Calculations on Bi(0001) deposited on Al-terminated Nb2AlC(0001) with r2SCAN+rVV10 yield a work of separation of 1.09 J/m², a work of adhesion (at most twice the metal's surface energy) of 0.622 J/m², a contact angle of 0 degrees and a spacing of 2.46 Å.

Calculations on R-3m Bi2Te3(0001) on C2/c NdNbO4(010) with r2SCAN+rVV10 yield a work of separation of 0.343 J/m², a shortest distance across of 3.22 Å and an interface dipole of -0.0935 eV.

Calculations on I4/mcm SrS2(112) on F-43m GaAs(100) with r2SCAN+rVV10 yield a work of separation of 0.905 J/m², a shortest distance across of 2.30 Å and an interface dipole of -1.32 eV.

Calculations on MgO(100) deposited on AgCoO2(0001), fit 2 with r2SCAN+rVV10 yield a work of separation of 0.741 J/m², a shortest distance across of 2.21 Å and an interface dipole of -2.10 eV.